AlN, Ge–N complex (Ge_Al–N_i), charge -1, spin 1/2, about Cs symmetry, nucleus: N with 3 Al at 1.83 to 1.91 Å and 1 Ge at 2.03 Å, 2.03 Å from the atom with the most spin
functional: PBEsol on HSE06 geometries
remark: this charge is never the stable one
¹⁴N isotropic hyperfine coupling constant: 38.5 MHz
¹⁴N anisotropic hyperfine constant b (A∥ = a + 2b): 6.52 MHz
¹⁴N quadrupole coupling constant e²qQ/h: 1.67 MHz
net unpaired spin inside the atomic Voronoi polyhedron: 0.136 electrons

BN (F-43m), substitutional Ti on the B site (TiB), charge 0, spin 1/2, about D2d symmetry, nucleus: N with 3 B at 1.52 to 1.53 Å and 1 Ti at 1.85 Å, 1.85 Å from the atom with the most spin, mean of 4 alike
functional: hybrid DFT (HSE06)
¹⁴N isotropic hyperfine coupling constant: -3.52 MHz
¹⁴N anisotropic hyperfine constant b (A∥ = a + 2b): 0.53 MHz
¹⁴N quadrupole coupling constant e²qQ/h: -2.78 MHz
EFG asymmetry parameter η: 0.11
net unpaired spin inside the atomic Voronoi polyhedron: 0.015 electrons
atomic s spin population ρs (PAW sphere): -0.001 electrons

wurtzite GaN (P63mc), Cd on Ga's site next to Si on Ga's site, charge +1, spin 1/2, about C1 symmetry, nucleus: N with 3 Ga at 1.90 to 1.93 Å and 1 Cd at 2.13 Å, 3.53 Å from the atom with the most spin
functional: r²SCAN on HSE06 geometries
remark: in a test radical the isotropic part was over 25% off the all-electron value
¹⁴N isotropic hyperfine coupling constant: 4.07 MHz
¹⁴N anisotropic hyperfine constant b (A∥ = a + 2b): 3.83 MHz

beta-Si3N4, Hf–Hf complex (HfSi–HfSi), charge -1, spin 1/2, about C1 symmetry, nucleus: N with 2 Si at 1.67 to 1.68 Å and 1 Hf at 2.02 Å, 2.02 Å from the atom with the most spin
functional: r²SCAN on HSE06 geometries
remark: in a test radical the isotropic part was over 25% off the all-electron value
¹⁴N isotropic hyperfine coupling constant: 10.4 MHz
¹⁴N anisotropic hyperfine constant b (A∥ = a + 2b): 1.95 MHz

quartz-type GeO2, N–Y complex (NO–YGe), charge 0, spin 1, about C1 symmetry, nucleus: N with 1 Ge at 1.87 Å and 1 Y at 2.56 Å, part of the defect and with the most spin
functional: r²SCAN on HSE06 geometries
remark: in a test radical the isotropic part was over 25% off the all-electron value
¹⁴N isotropic hyperfine coupling constant: 43.6 MHz
¹⁴N anisotropic hyperfine constant b (A∥ = a + 2b): -22.0 MHz

θ-Al2O3 (C2/m), F–N complex (FO–NO), charge -1, spin 1/2, on the O site with 3 Al at a mean 1.83 Å and the O site with 4 Al at a mean 1.93 Å, about C1 symmetry, nucleus: N with 4 Al at 1.81 to 1.91 Å, part of the defect, 4.23 Å from the atom with the most spin
functional: r²SCAN on HSE06 geometries
remark: this charge is never the stable one; in a test radical the isotropic part was over 25% off the all-electron value
¹⁴N isotropic hyperfine coupling constant: 2.42 MHz
¹⁴N anisotropic hyperfine constant b (A∥ = a + 2b): 0.12 MHz

sinoite (Si2N2O), substitutional Mn on the Si site (MnSi), charge +1, spin 1, about C1 symmetry, nucleus: N with 1 Mn at 1.75 Å and 2 Si at 1.75 to 1.77 Å, 1.75 Å from the atom with the most spin
functional: r²SCAN on HSE06 geometries
remark: in a test radical the isotropic part was over 25% off the all-electron value
¹⁴N isotropic hyperfine coupling constant: -2.88 MHz
¹⁴N anisotropic hyperfine constant b (A∥ = a + 2b): -1.18 MHz

hexagonal La2O3 (P-3m1), N–vacancy complex (NO–VO), charge 0, spin 1/2, on the O site with 6 La at a mean 2.73 Å and the O site with 4 La at a mean 2.39 Å, about Cs symmetry, nucleus: N with 4 La at 2.33 to 2.41 Å, part of the defect, 4.62 Å from the atom with the most spin
functional: PBEsol on HSE06 geometries
¹⁴N isotropic hyperfine coupling constant: 0.56 MHz
¹⁴N anisotropic hyperfine constant b (A∥ = a + 2b): 0.15 MHz
¹⁴N quadrupole coupling constant e²qQ/h: 0.77 MHz
net unpaired spin inside the atomic Voronoi polyhedron: 0.023 electrons

zircon-type ZrSiO4, substitutional N on the O site (NO), charge +2, spin 1/2, about C1 symmetry, nucleus: N with 1 O at 1.40 Å, 1 Si at 1.83 Å and 1 Zr at 2.21 Å, part of the defect and with the most spin
functional: r²SCAN on HSE06 geometries
remark: a lower, rearranged state exists; in a test radical the isotropic part was over 25% off the all-electron value
¹⁴N isotropic hyperfine coupling constant: 63.7 MHz
¹⁴N anisotropic hyperfine constant b (A∥ = a + 2b): 42.1 MHz

InGaZnO4 (P2/m), N on O's site next to N on O's site, Ga and Zn ordered in rows, charge -1, spin 1/2, on the O site with 2 Ga and 2 Zn at a mean 2.03 Å and the O site with 2 Ga and 2 Zn at a mean 2.03 Å, about C1 symmetry, nucleus: N with 2 Ga at 1.91 to 1.94 Å and 1 Zn at 1.98 Å, part of the defect and with the most spin
functional: hybrid DFT (HSE06)
¹⁴N isotropic hyperfine coupling constant: 30.7 MHz
¹⁴N anisotropic hyperfine constant b (A∥ = a + 2b): 38.9 MHz
¹⁴N quadrupole coupling constant e²qQ/h: 4.56 MHz
EFG asymmetry parameter η: 0.24
net unpaired spin inside the atomic Voronoi polyhedron: 0.841 electrons
atomic s spin population ρs (PAW sphere): 0.022 electrons

α-quartz SiO2 (P3221), Hf on Si's site next to N on O's site, charge +2, spin 1/2, about C1 symmetry, nucleus: N with 1 O at 1.32 Å, 1 Si at 1.80 Å and 1 Hf at 2.15 Å, part of the defect and with the most spin
functional: hybrid DFT (HSE06)
¹⁴N isotropic hyperfine coupling constant: 29.6 MHz
¹⁴N anisotropic hyperfine constant b (A∥ = a + 2b): 31.7 MHz
¹⁴N quadrupole coupling constant e²qQ/h: -5.50 MHz
EFG asymmetry parameter η: 0.72
net unpaired spin inside the atomic Voronoi polyhedron: 0.612 electrons
atomic s spin population ρs (PAW sphere): 0.018 electrons